Calculated properties

Crystal; Space group; Theory; Remark; Highest-frequency Γ mode without LO–TO splitting [cm-1]
MgAgScTe3; Cm; PET-OMat-S (machine-learned potential); without LO-TO splitting; 243